Computed values

- CH₃CH₂CHC* → CH₃CHCHC* + H*, Al/Cu-terminated η2-CuAl(001), axes b < c < a: optB88-vdW//rev-vdW-DF2 (remark: the same calculation in rev-vdW-DF2 missed its lab check) activation energy (Ea) relative to the adsorbed reactant state 1.05 eV
- reaction Cu(acac)2(g) + 2 AlH3(N(CH3)3)(g) → Cu(s) + 2 AlH2(acac)(g) + 2 N(CH3)3(g) + H2(g), acac: acetylacetonate: r2SCAN+rVV10//rev-vdW-DF2 (remark: this method missed its lab check, putting depositions too far uphill) reaction energy from total electronic energies -3.17 eV, ΔrG at 200 °C, pi = 1 bar for every gas -4.59 eV, ΔrG at 300 °C, pi = 1 bar for every gas -4.86 eV, ΔrG at 400 °C, pi = 1 bar for every gas -5.13 eV
- copper dialuminide (No. 140), C16 structure, in shear on (011) along [11-1], other stresses relaxed: r2SCAN meta-GGA (remark: not checked against measurements) engineering shear strain γm corresponding to the stress maximum 22.6 %
- (CH₃)₃CNH₂ adsorbed on a (111) iridium surface already carrying 3.1 acetylacetonate groups per square nanometer, 1.61 nm² cell, acac: acetylacetonate: rev-vdW-DF2 (remark: the layer rearranges into a higher form than its reference, and a lower one may exist; the layer has a lower arrangement that the search missed; the search may have missed a lower arrangement of the layer) q_Bader(ads) 0.23 e, change in surface work function after adsorption -0.11 eV, highest adsorbate normal-mode frequency (harmonic approximation) 3299 cm^-1
- bare Al(111), N atom (bonded to 2 H and N, and to Al of the surface) of intact adsorbed N2H4, coverage 0.91 per nm²: r2SCAN on r2SCAN+rVV10 geometries atoms-in-molecules (AIM) charge on N in the ground state -1.01 e, Bader charge of N with the core hole (hole charge included) -1.12 e, number of electrons gained by the adsorbate on core-hole formation from Bader analysis, which overestimates the charge transfer 0.49
- diffusion of the pair of substitutional Si and a vacancy on Al sites along the Σ5 (310)[001] symmetric tilt grain boundary in CsCl-type RhAl: RPBE (remark: not checked against measurements) migration energy along [001] 1.21 eV, migration energy along [13̄0] 3.20 eV, migration barrier along the easiest direction, referenced to bulk -0.86 eV, migration barrier in the easiest direction minus the bulk's, plus the segregation energy -1.47 eV
- CH₃CH₂I* → CH₃CHI* + H* on Ru(0001) precovered with 0.6 cymene nm⁻², 1.59 nm² cell, cymene: p-cymene: harmonic transition-state theory on RPBE//rev-vdW-DF2 (remark: only an estimate, as no saddle converged; further bonds break past the saddle) log10 k_fwd (s⁻¹) at 200 °C -3.6, log10 k_fwd (s⁻¹) at 300 °C -0.7, log10 k_fwd (s⁻¹) at 400 °C 1.4
- (0001) face of beta-Si₃N₄ bearing 6.0 NH₂ and 6.0 NH species per square nanometre, C atom (in a molecule with no bond to the surface; bonded to 3 H and C; one of 3 alike) of intact adsorbed (2,4-dimethylpentadienyl)(ethylcyclopentadienyl)ruthenium, coverage 0.67 per nm²: PBEsol ΔSCF on r2SCAN+rVV10 geometries (remark: not checked against measurements) core-level C 1s binding-energy shift (relative to C bonded to 3 H and C in gaseous Ru(EtCp)(dmpd), C-C 1.50 Å) -0.51 eV
- amorphous In-Ga-O with In:Ga = 3:1, O atom (bonded to 2 In and 1 Ga at 1.90 to 2.18 Å), defect-free, quenched sample 7: HSE06 on r2SCAN geometries (remark: such values missed their lab check; a learned potential made the glass) nuclear quadrupole coupling constant C_Q of ¹⁷O 4.74 MHz
- the second intermediate in the aqueous cleavage of the Si-O bond of Si(OH)3-OSi(CH3)3 (a cluster model of a silylated oxide or low-k film) by H3PO4, 3 further explicit waters, etchant at 1 mol/L, associative path; at this point: adduct: ωB97M-V/SMD//B3LYP-D4 WBI of the Si–O bond to the leaving group 0.72, intrinsic atomic orbital partial charge on the central silicon atom 1.88 e, IAO charge on the leaving O -1.01 e
- molybdenum (No. 229), rhodium atoms randomly occupying molybdenum lattice sites, 12.0 per 100 lattice sites: LDA on PBEsol geometries electronic density of states at the Fermi energy, N(EF) 0.80 states/(eV atom)
- am-In₂O₃, In atom (bonded to 6 O; 2.61 Å from the defect) at interstitial H (charge -1; as a hydroxyl; nearest metals In at 2.5 Å, In at 2.6 Å, In at 2.7 Å, In at 2.9 Å and In at 3.0 Å): HSE06 on r2SCAN geometries (remark: such values missed their lab check, which had only other elements; a learned potential made the glass; it may ionize in a larger cell; metals trap two of the electrons, and in HSE06 such forms are almost never as stable as charge +1) C_Q(¹¹⁵In) -146 MHz
- wurtzite AlN with Li on 2.08% of the cation sites and Si on 4.17% of the cation sites, stress-free, one quasi-random Al45Si2LiN48 cell, lowest unconstrained path found for polarization reversal in 48 formula units: HSE06 on r2SCAN+rVV10 geometries (remark: not checked against measurements) energy barrier for polarization reversal 84.8 meV per formula unit
- hydroxylated rutile SnO2(110), with 4.7 terminal OH and 4.7 bridging OH per nm², ordered monolayer of the silanetriol C8H20O3Si (O-H* + R-Si(OH)3 → O-Si(OH)2R* + H2O, R = octyl), 3.11 molecules per nm², 2 per cell: rev-vdW-DF2 (remark: this kind of calculation missed its lab check; sensitive to the slab's thickness; such changes were mostly too negative; the silanes aren't cross-linked) ΔΦ (vacuum level shift, no band bending) 0.21 eV
- amorphous Ga-Zn oxide (Ga:Zn = 2:1), Ga atom (with a share of the trapped electrons; neighbours O at 1.88, 1.92 and 2.06 Å; nearest metal Zn at 2.41 Å; 2.23 Å from the defect) at an O vacancy (charge 0; the missing O was bonded to 2 Ga and 2 Zn; nearest metals Zn at 2.1 Å, Ga at 2.2 Å, Ga at 2.2 Å, Zn at 2.3 Å and Ga at 3.5 Å): LAK on r2SCAN geometries (remark: such values missed their lab check; a learned potential made the glass) gallium-71 quadrupolar coupling C_Q 31.4 MHz, quadrupolar asymmetry parameter ηQ 0.85
- gas-phase protolysis Rh(C2H4)2(acac) + N2H4 → Rh(NH2NH)(C2H4)2 + Hacac, Hacac: acetylacetone (enol), acac: acetylacetonate: PW6B95-D3(BJ)//ωB97X-D3(BJ) (remark: the same calculation in ωB97M-V missed its lab check on activation energies; the saddle lies below the separated products; a lower saddle may exist) enthalpy of activation at 298 K (singlet pathway, from separated reactants) 89.5 kJ/mol
- monoclinic zirconia, vacancy–Si defect pair (VO–SiZr), charge +1, spin 1/2, on the O site with 3 Zr at a mean 2.09 Å, about C1 symmetry, nucleus: Si with 4 O at 1.66 to 1.70 Å, part of the defect, 3.36 Å from the atom with the most spin: HSE06 hybrid DFT (remark: this charge is never the stable one) spin density integrated over the atom's Voronoi cell 0.011 electrons, p-projected spin magnetization within the atom's PAW sphere -0.001 electrons, d-orbital spin population in the atom's PAW sphere 0.001 electrons
- amorphous GeSe2, reaction Ge-Se + HF → Ge-F + H-Se of one molecule with one Ge-Se bond, at one 2.4 Å bond picked for a low product, with the attacked Ge bonded to 4 Se, and the leaving Se to 2 Ge at an angle of 79° to the bond: r2SCAN on r2SCAN+rVV10 geometries (remark: not checked against measurements; a learned potential made the glass) pre-reaction complex (PRC) formation energy from the free gas molecule and the empty glass host -0.26 eV
- 3C-silicon carbide, Sc replacing Si (ScSi), net spin 0 μB at charge +1 and 1 μB at charge 0: r2SCAN meta-GGA (remark: the spin is unsure; may be a broken-symmetry spin state; one charge would lose its carrier to a band; from an extrapolated curve; such barriers missed their lab check, and real ones can be far lower) Marcus barrier for hole capture in charge state 0 0.17 eV
- Pt(111)/a-Al₂O₃/Pt(111), O atom (bonded to 2 Al at 1.66 to 1.70 Å with an angle of 145°; 4.0 Å into the amorphous Al2O3 from the electrode's outer plane) in a stack: r2SCAN meta-GGA (remark: one small model of the interface) oxygen net charge from Bader partitioning of the ground-state density -1.70 e, occupancy gain of the atom carrying the core hole (states within about ±1 eV of EF) 0.00
- the second transition state in the aqueous cleavage of the Al-P bond of Al(OH)2(H2O)-PH2 (a cluster model of AlP) by acid hydrolysis with H3O⁺, 3 further explicit waters, etchant at 1 mol/L, hydrolysis; at this point: Al-P breaks: ωB97M-V/SMD//B3LYP-D4 WBI of the Al–P bond to the leaving group 0.28, intrinsic atomic orbital partial charge on the central aluminum atom 1.49 e, IAO charge on the leaving P 0.15 e
- vacant O site near the boundary between SiO₂ and GaN(11̄00), 2.3 Å into the amorphous SiO2 from interface 1, at a site bonded to 2 Si: HSE06 hybrid DFT (remark: one site in one model) total spin magnetisation in charge state +2 0.00 μB, smallest Si-Si interatomic distance across the vacant site (charge state +2) 4.35 Å
- amorphous phase of In-Ga-Zn-O with 2:1:2 cation stoichiometry, O atom (bonded to 2 In and 1 Zn; to 3 In and 1 Zn without the defect; 2.81 Å from the defect) at an O vacancy holding one H (charge -1; as H on metal; the missing O was bonded to 3 In and 1 Ga; nearest metals Ga at 1.8 Å, In at 2.2 Å, In at 2.4 Å, In at 2.5 Å and Ga at 3.4 Å): LAK on r2SCAN geometries (remark: such values missed their lab check; a learned potential made the glass; it may ionize in a larger cell; metals trap two of the electrons, and in HSE06 such forms are almost never as stable as charge +1) nuclear quadrupole coupling constant C_Q of ¹⁷O 3.90 MHz
- baddeleyite-type hafnium oxide, F–Ba defect pair (FO–BaHf), charge 0, spin 1/2, on the O site with 3 Hf at a mean 2.08 Å, about C1 symmetry, nucleus: O with 1 O at 2.04 Å and 4 Hf at 2.13 to 2.76 Å, with the most spin: r2SCAN on HSE06 geometries (remark: this charge is never the stable one) oxygen-17 quadrupole coupling constant (QCC) -6.99 MHz, spin density integrated over the atom's Voronoi cell 0.504 electrons
- metathesis reaction WOF₄ + BCl₃ → WOClF₃ + BCl₂F in the gas phase: CCSD(T)//ωB97X-D3(BJ) (remark: not checked against measurements) heat of reaction ΔH at 298 K -36.0 kJ/mol
- gas-phase dissociative ionization e⁻ + BCl2(dmae) → BCl(dmae)⁺ + Cl + 2 e⁻, dmae: 2-dimethylaminoethoxo: CCSD(T)//ωB97X-D3(BJ) (remark: not checked against measurements) thermochemical threshold Eth(0 K) 9.43 eV
- amorphous phase of In-Ga-Zn-O with 2:1:3 cation stoichiometry, O atom (neighbours In at 2.03 Å (which has 6 O), In at 2.19 Å (6 O), In at 2.20 Å (6 O), In at 2.35 Å (5 O)), defect-free, quenched sample 2, 1 eV broadening, energy scale calibrated to ZnO's measured peak: r2SCAN with half a core hole (remark: such values missed their lab check; a learned potential made the glass) O K-edge onset energy (σ = 0.25 Mb) 531.51 eV, E_centroid (O K-edge XAS, 528–548 eV) 538.38 eV, O K-edge XANES peak energy (peak 1 of 3) 533.3 eV, absorption peak position E_peak at the O K edge (peak 2 of 3) 536.8 eV, energy of the 3rd of 3 peaks in the O K-edge XAS spectrum 540.2 eV
- CH₂CN on Si-precovered (15.6 nm⁻²), Si-terminated NiSi₂(111), 1.15 nm² cell: rev-vdW-DF2 (remark: the surface itself rearranges; the layer rearranges into a lower form than its reference) q_Bader(ads) -0.69 e, change in surface work function after adsorption -0.11 eV, highest adsorbate normal-mode frequency (harmonic approximation) 2998 cm^-1
- heavily doped InGaZnO₄ (R3m) in which 1.4×10²¹ phosphorus atoms per cm³ replace 11.1% of the indium atoms, crystal with Ga and Zn in separate layers, periodic array of neutral dopants, at the undoped r2SCAN lattice, site symmetry m, no spin-orbit coupling: LAK on r2SCAN geometries (remark: not checked against measurements; another form is close in energy, and other methods may prefer it) zone-folding-corrected conduction-band group velocity relative to the undoped band's, at the Fermi level that one electron per dopant would give 0.92, spectral weight of the unfolded conduction band at the level corresponding to one electron per dopant 85 %, relative P weight in conduction-band states at the one-electron-per-dopant filling level 2.0 %, wavefunction weight of the undoped conduction band on the replaced atom, at the nominal Fermi level for one electron per impurity atom 2.9 %
- wet chemical oxidation of the Ga-P bond in GaP (cluster model Ga(OH)₂(H₂O)-PH₂) by aqueous H₂O₂, no further explicit waters, etchant at 1 mol/L, an alternative to the lowest path found, multistep oxidation: DLPNO-CCSD(T)/CBS//B3LYP-D4 plus ωB97M-V/SMD solvation (remark: this method missed its lab check; the metal has fewer neighbors than in many solids, so may react far more easily than its film; the metal may hold too few waters; ωB97M-V's barriers on metals are below measured ones) activation free energy at 25 °C (largest rise from the reactants or any earlier minimum) 102.7 kJ/mol
- bare hexagonal La2O3(0001), O atom (bonded to H and C, and to La of the surface; donating an H bond to O) of intact adsorbed iPrOH, coverage 0.83 per nm²: PBEsol ΔSCF on r2SCAN+rVV10 geometries (remark: not checked against measurements; a little less sure, as it converged slowly) core-level O 1s binding-energy shift relative to O bonded to H and C in gaseous iPrOH -1.84 eV
- H-passivated InN(0001) (2×2) surface with N adatoms, reaction GaCl3(g) + H* → GaCl2* + HCl(g) (exchange with a surface group; the molecule's Cl atom bonds to the surface group's H atom, and the rest of the molecule stays on the surface) at a surface N adatom, 1.30 nm² cell: rev-vdW-DF2//r2SCAN+rVV10 (remark: not checked against measurements) adsorption energy before reaction, E(adsorbed) − E(separated) -2.67 eV, overall reaction energy, from separated reactants to separated products 0.20 eV